Calculated properties

Q: What does r2SCAN give for a film of Ni3Sc on a-HfO2 (remark: a learned potential made the glass)?
A: The vacuum work function of the electrode cleaved from the insulator is 3.39 eV and the work of separation with slabs frozen at the interface geometry is 3.24 J m-2.

Q: What does r2SCAN give for a film of NbRe on a-ZrO2 (remark: a learned potential made the glass)?
A: The vacuum work function of the electrode cleaved from the insulator is 3.82 eV and the work of separation with slabs frozen at the interface geometry is 3.24 J m-2.

Q: What does r2SCAN give for a film of W3Bi on a-Al2O3 (remark: a learned potential made the glass)?
A: The vacuum work function of the electrode cleaved from the insulator is 4.07 eV and the work of separation with slabs frozen at the interface geometry is 0.235 J m-2.

Task: estimate the r2SCAN result for a film of LaNi on a-Al2O3 (remark: a learned potential made the glass).
Answer: vacuum work function of the electrode cleaved from the insulator 2.57 eV and work of separation with slabs frozen at the interface geometry 2.63 J m-2

Q: What does r2SCAN give for a film of Ti3Cd on a-ZrO2 (remark: a learned potential made the glass)?
A: The vacuum work function of the electrode cleaved from the insulator is 3.54 eV and the work of separation with slabs frozen at the interface geometry is 3.46 J m-2.

Q: What does r2SCAN give for a film of Ca3Hf on a-Al2O3 (remark: a learned potential made the glass)?
A: The vacuum work function of the electrode cleaved from the insulator is 2.78 eV.

Q: What does r2SCAN give for a film of Ga3Ba on a-HfO2 (remark: a learned potential made the glass)?
A: The vacuum work function of the electrode cleaved from the insulator is 2.31 eV and the work of separation with slabs frozen at the interface geometry is 1.63 J m-2.

Task: estimate the r2SCAN result for a film of Ir3Hf on a-ZrO2 (remark: a learned potential made the glass).
Answer: vacuum work function of the electrode cleaved from the insulator 4.09 eV and work of separation with slabs frozen at the interface geometry 3.14 J m-2